DFT results

r2SCAN+U run on triclinic MgMn4O8 [P-1, No. 2] finished: formation energy per atom = -2.07 eV atom⁻¹
DFT-r2SCAN run on monoclinic C9Hf10 [C2/c, No. 15] finished: formation energy per atom = -1.06 eV atom⁻¹
r2SCAN+rVV10 run on trigonal Br3I4Sc3Se [P3m1, No. 156] finished: formation energy per atom = -1.68 eV atom⁻¹
DFT-r2SCAN run on monoclinic Na2PuS6Zr2 [C2/m, No. 12] finished: formation energy per atom = -1.83 eV atom⁻¹
r2SCAN+rVV10 run on BaPbSe2 [Pmm2] finished: formation energy per atom = -1.51 eV atom⁻¹
r2SCAN+rVV10 run on orthorhombic Cl5Cs3Hg [Pnma, No. 62] finished: formation energy per atom = -1.87 eV atom⁻¹
r2SCAN+rVV10 run on tetragonal AgBi2Y [P4/nmm, No. 129] finished: formation energy per atom = -0.54 eV atom⁻¹
r2SCAN+rVV10 run on orthorhombic Bi2CsInRb2 [Ibam, No. 72] finished: formation energy per atom = -0.49 eV atom⁻¹
DFT-r2SCAN run on YMgAl [Imma] finished: formation energy per atom = -0.32 eV atom⁻¹
DFT-r2SCAN run on orthorhombic BaGa2SiZn [Imm2, No. 44] finished: formation energy per atom = -0.40 eV atom⁻¹
r2SCAN+rVV10 run on orthorhombic Sb2Si [Pbam, No. 55] finished: formation energy per atom = 0.10 eV atom⁻¹
DFT-r2SCAN run on hexagonal Au2Mg3RhY3 [P-62m, No. 189] finished: formation energy per atom = -0.69 eV atom⁻¹
DFT-r2SCAN run on Mn3AuN [Pm-3m] finished: formation energy per atom = -0.50 eV atom⁻¹
DFT-r2SCAN run on Y2Au5Zn3 [Cmc21] finished: formation energy per atom = -0.60 eV atom⁻¹
r2SCAN+rVV10 run on triclinic C32H34N4O6 [P-1, No. 2] finished: formation energy per atom = -0.18 eV atom⁻¹
DFT-r2SCAN run on K2SrV4O12 [P4/nbm] finished: formation energy per atom = -2.69 eV atom⁻¹
DFT-r2SCAN run on tetragonal CoIr4Si3Y2 [P-4m2, No. 115] finished: formation energy per atom = -1.01 eV atom⁻¹
r2SCAN+rVV10 run on monoclinic Br5KPbSn [C2/c, No. 15] finished: formation energy per atom = -1.15 eV atom⁻¹
DFT-r2SCAN run on EuCu9Sn4 [I4/mcm] finished: formation energy per atom = -0.15 eV atom⁻¹
DFT-r2SCAN run on orthorhombic La3P4Rh4 [Immm, No. 71] finished: formation energy per atom = -1.34 eV atom⁻¹
DFT-r2SCAN run on orthorhombic Al5PtSc6 [Cmmm, No. 65] finished: formation energy per atom = -0.59 eV atom⁻¹
DFT-r2SCAN run on orthorhombic Pd3Y3Zn [Cmcm, No. 63] finished: formation energy per atom = -0.81 eV atom⁻¹
DFT-r2SCAN run on orthorhombic Ga3LaNi2 [Cmcm, No. 63] finished: formation energy per atom = -0.61 eV atom⁻¹
DFT-r2SCAN run on monoclinic Cr2V3W6 [C2/m, No. 12] finished: formation energy per atom = -0.01 eV atom⁻¹